Simulation summary

- gaseous TiCp2Me⁻, triplet, anion of: bis(cyclopentadienyl)(methyl)titanium: PBE0-D3(BJ)//ωB97X-D3(BJ) (remark: the singlet is spin-contaminated, so the true gap may differ much) electronic energy of the singlet relative to the triplet 0.19 eV
- gaseous MoCp(CO)2⁺, triplet, cation of: dicarbonyl(cyclopentadienyl)molybdenum: ωB97M-V//ωB97X-D3(BJ) (remark: the singlet is spin-contaminated, so the true gap may differ much; a ground state's spin is unsure) electronic energy of the singlet relative to the triplet 0.06 eV
- gaseous NFBr⁻, triplet, in loosely held pieces, anion of: bromofluoronitrogen: PBE0-D3(BJ)//ωB97X-D3(BJ) electronic energy of the singlet relative to the triplet 0.40 eV
- gaseous ReO(OMe), name: methoxooxorhenium: ωB97M-V//ωB97X-D3(BJ) (remark: the singlet is spin-contaminated, so the true gap is probably about twice this) electronic energy of the singlet relative to the triplet 0.37 eV
- gaseous IrH2Cl2⁺, triplet, cation of: dichlorodihydridoiridium: ωB97M-V//ωB97X-D3(BJ) (remark: the singlet is spin-contaminated, so the true gap is probably about twice this) electronic energy of the singlet relative to the triplet 0.51 eV
- gaseous As(NMe2), name: (dimethylamido)arsenic: B2GP-PLYP-D3(BJ)//ωB97X-D3(BJ) (remark: the singlet is spin-contaminated, so the true gap may differ much; a ground state's spin is unsure) electronic energy of the singlet relative to the triplet 0.05 eV
- gaseous TaS⁻, triplet, anion of: tantalum monosulfide: ωB97M-V//ωB97X-D3(BJ) (remark: the singlet is spin-contaminated, so the true gap is probably about twice this; spin-contaminated) electronic energy of the singlet relative to the triplet 0.37 eV
- gaseous VI2⁺, triplet, cation of: vanadium diiodide: B2GP-PLYP-D3(BJ)//ωB97X-D3(BJ) (remark: the singlet is spin-contaminated, so the true gap is probably about twice this; spin-contaminated) electronic energy of the singlet relative to the triplet 0.12 eV
- gaseous RhCl(CO), name: carbonylchlororhodium: PBE0-D3(BJ)//ωB97X-D3(BJ) (remark: the singlet is spin-contaminated, so the true gap may differ much; a ground state's spin is unsure) electronic energy of the singlet relative to the triplet 0.17 eV
- gaseous As(OMe), name: methoxoarsenic: ωB97M-V//ωB97X-D3(BJ) (remark: the singlet is spin-contaminated, so the true gap is probably about twice this) electronic energy of the singlet relative to the triplet 0.27 eV
- gaseous PbF⁻, triplet, anion of: lead monofluoride: B2GP-PLYP-D3(BJ)//ωB97X-D3(BJ) (remark: the singlet is spin-contaminated, so the true gap is probably about twice this) electronic energy of the singlet relative to the triplet 0.22 eV
- gaseous NbCl2⁺, triplet, cation of: niobium dichloride: r2SCAN-D4//ωB97X-D3(BJ) (remark: the singlet is spin-contaminated, so the true gap is probably about twice this) electronic energy of the singlet relative to the triplet 0.29 eV
- gaseous NiCp2, name: bis(cyclopentadienyl)nickel: ωB97M-V//ωB97X-D3(BJ) (remark: the singlet is spin-contaminated, so the true gap is probably about twice this) electronic energy of the singlet relative to the triplet 0.45 eV
- gaseous RhCp(OH2), name: aqua(cyclopentadienyl)rhodium: r2SCAN-D4//ωB97X-D3(BJ) (remark: the singlet is spin-contaminated, so the true gap is probably about twice this) electronic energy of the singlet relative to the triplet 0.26 eV
- gaseous NiCp⁺, triplet, cation of: (cyclopentadienyl)nickel: PBE0-D3(BJ)//ωB97X-D3(BJ) (remark: the singlet is spin-contaminated, so the true gap is probably about twice this) electronic energy of the singlet relative to the triplet 0.36 eV
- gaseous MoCl3(NCMe)2⁺, triplet, cation of: bis(acetonitrile)trichloromolybdenum: r2SCAN-D4//ωB97X-D3(BJ) (remark: the singlet is spin-contaminated, so the true gap is probably about twice this) electronic energy of the singlet relative to the triplet 0.35 eV
- gaseous ReF4⁺, triplet, cation of: rhenium tetrafluoride: B2GP-PLYP-D3(BJ)//ωB97X-D3(BJ) (remark: the singlet is spin-contaminated, so the true gap is probably about twice this) electronic energy of the singlet relative to the triplet 0.36 eV
- gaseous Ru(CO)(N2), name: carbonyl(dinitrogen)ruthenium: PBE0-D3(BJ)//ωB97X-D3(BJ) (remark: the singlet is spin-contaminated, so the true gap is probably about twice this) electronic energy of the singlet relative to the triplet 0.34 eV
- gaseous MoCl3(OEt), name: trichloro(ethoxo)molybdenum: r2SCAN-D4//ωB97X-D3(BJ) (remark: the singlet is spin-contaminated, so the true gap is probably about twice this) electronic energy of the singlet relative to the triplet 0.39 eV
- gaseous NiI⁺, triplet, cation of: nickel monoiodide: ωB97M-V//ωB97X-D3(BJ) (remark: the singlet is spin-contaminated, so the true gap is probably about twice this; a ground state's spin is unsure) electronic energy of the singlet relative to the triplet 0.21 eV
- gaseous Rh(MeCp), name: (methylcyclopentadienyl)rhodium: B2GP-PLYP-D3(BJ)//ωB97X-D3(BJ) (remark: the singlet is spin-contaminated, so the true gap is probably about twice this) electronic energy of the singlet relative to the triplet 0.25 eV
- gaseous RhOBr2⁻, triplet, anion of: dibromooxorhodium: B2GP-PLYP-D3(BJ)//ωB97X-D3(BJ) (remark: the singlet is spin-contaminated, so the true gap is probably about twice this) electronic energy of the singlet relative to the triplet 0.25 eV
- gaseous Ti(OiPr)⁻, triplet, anion of: isopropoxotitanium: ωB97M-V//ωB97X-D3(BJ) (remark: the singlet is spin-contaminated, so the true gap is probably about twice this) electronic energy of the singlet relative to the triplet 0.40 eV
- gaseous OsCl3⁺, triplet, cation of: osmium trichloride: B2GP-PLYP-D3(BJ)//ωB97X-D3(BJ) (remark: the singlet is spin-contaminated, so the true gap is probably about twice this) electronic energy of the singlet relative to the triplet 0.36 eV
- gaseous W(OH)3⁻, triplet, anion of: trihydroxotungsten: B2GP-PLYP-D3(BJ)//ωB97X-D3(BJ) (remark: the singlet is spin-contaminated, so the true gap is probably about twice this; spin-contaminated) electronic energy of the singlet relative to the triplet 0.30 eV
- gaseous TiCl(OH), name: chloro(hydroxo)titanium: r2SCAN-D4//ωB97X-D3(BJ) (remark: the singlet is spin-contaminated, so the true gap is probably about twice this) electronic energy of the singlet relative to the triplet 0.45 eV
- gaseous MoOCl(OH), name: chloro(hydroxo)oxomolybdenum: PBE0-D3(BJ)//ωB97X-D3(BJ) (remark: the singlet is spin-contaminated, so the true gap may differ much) electronic energy of the singlet relative to the triplet 0.25 eV
- gaseous ZrHCl2⁻, triplet, anion of: dichlorohydridozirconium: PBE0-D3(BJ)//ωB97X-D3(BJ) (remark: the singlet is spin-contaminated, so the true gap may differ much; a ground state's spin is unsure) electronic energy of the singlet relative to the triplet 0.13 eV
- gaseous ZrH2F⁻, triplet, anion of: fluorodihydridozirconium: r2SCAN-D4//ωB97X-D3(BJ) (remark: the singlet is spin-contaminated, so the true gap may differ much; a ground state's spin is unsure) electronic energy of the singlet relative to the triplet -0.01 eV
- gaseous ZrCp(OH), name: (cyclopentadienyl)(hydroxo)zirconium: r2SCAN-D4//ωB97X-D3(BJ) (remark: the singlet is spin-contaminated, so the true gap is probably about twice this) electronic energy of the singlet relative to the triplet 0.15 eV
- gaseous MoOCl(NH2), name: amidochlorooxomolybdenum: PBE0-D3(BJ)//ωB97X-D3(BJ) (remark: the singlet is spin-contaminated, so the true gap may differ much; a ground state's spin is unsure) electronic energy of the singlet relative to the triplet 0.17 eV
- gaseous MoCl2Br⁺, triplet, cation of: bromodichloromolybdenum: r2SCAN-D4//ωB97X-D3(BJ) (remark: the singlet is spin-contaminated, so the true gap is probably about twice this) electronic energy of the singlet relative to the triplet 0.21 eV